Formula & Space group & Functional & Result \\
\hline
Ca2Mg3Pd2 & C2/m & r2SCAN & absorptive part of the interband relative permittivity at 0.5 eV 67; absorptive part of the interband relative permittivity at 0.75 eV 53; absorptive part of the interband relative permittivity at 1 eV 33; absorptive part of the interband relative permittivity at 1.25 eV 20; absorptive part of the interband relative permittivity at 1.5 eV 13; absorptive part of the interband relative permittivity at 2 eV 5.7 \\
orthorhombic BaAl$_3$ & Pmma, no. 51 & r2SCAN & absorptive part of the interband relative permittivity at 3 eV 17; absorptive part of the interband relative permittivity at 5 eV 3.5 \\
cubic Laves phase HoPt$_2$ & - & r2SCAN & absorptive part of the interband relative permittivity at 0.5 eV 43; absorptive part of the interband relative permittivity at 0.75 eV 69; absorptive part of the interband relative permittivity at 1 eV 33; absorptive part of the interband relative permittivity at 1.25 eV 26; absorptive part of the interband relative permittivity at 1.5 eV 17; absorptive part of the interband relative permittivity at 2 eV 25 \\
orthorhombic CaPd$_6$Cu$_6$ & Immm, no. 71 & r2SCAN & absorptive part of the interband relative permittivity at 3 eV 13; absorptive part of the interband relative permittivity at 5 eV 4.8 \\
cubic YMgPtAu & F-43m, no. 216 & r2SCAN & absorptive part of the interband relative permittivity at 0.5 eV 72; absorptive part of the interband relative permittivity at 0.75 eV 39; absorptive part of the interband relative permittivity at 1 eV 13; absorptive part of the interband relative permittivity at 1.25 eV 7.1; absorptive part of the interband relative permittivity at 1.5 eV 5.2; absorptive part of the interband relative permittivity at 2 eV 4.5 \\
tetragonal Sc$_2$Ir$_5$AlSi$_2$ & P4/mbm, no. 127 & r2SCAN & absorptive part of the interband relative permittivity at 3 eV 14; absorptive part of the interband relative permittivity at 5 eV 11 \\
tetragonal MnFePd$_4$Ga$_2$ & P4/mmm, no. 123 & r2SCAN & absorptive part of the interband relative permittivity at 3 eV 11; absorptive part of the interband relative permittivity at 5 eV 7.3 \\
MgGa4Al3 & Pmma & r2SCAN & absorptive part of the interband relative permittivity at 3 eV 5.3; absorptive part of the interband relative permittivity at 5 eV 1.1 \\
tetragonal PdS & P4$_2$/mmc, no. 131 & r2SCAN & absorptive part of the interband relative permittivity at 0.5 eV 1.4; absorptive part of the interband relative permittivity at 0.75 eV 1.2; absorptive part of the interband relative permittivity at 1 eV 1.2; absorptive part of the interband relative permittivity at 1.25 eV 4.5; absorptive part of the interband relative permittivity at 1.5 eV 7.5; absorptive part of the interband relative permittivity at 2 eV 16 \\
tetragonal Sr$_2$CuOsO$_6$ & I4/m, no. 87 & r2SCAN+U & absorptive part of the interband relative permittivity at 3 eV 5.7; absorptive part of the interband relative permittivity at 5 eV 1.3 \\
YAuAs2 & Cmce & r2SCAN & absorptive part of the interband relative permittivity at 0.5 eV 14; absorptive part of the interband relative permittivity at 0.75 eV 14; absorptive part of the interband relative permittivity at 1 eV 16; absorptive part of the interband relative permittivity at 1.25 eV 20; absorptive part of the interband relative permittivity at 1.5 eV 23; absorptive part of the interband relative permittivity at 2 eV 23 \\
hexagonal TmCuSi & P6$_3$/mmc, no. 194 & r2SCAN & absorptive part of the interband relative permittivity at 3 eV 7.2; absorptive part of the interband relative permittivity at 5 eV 11 \\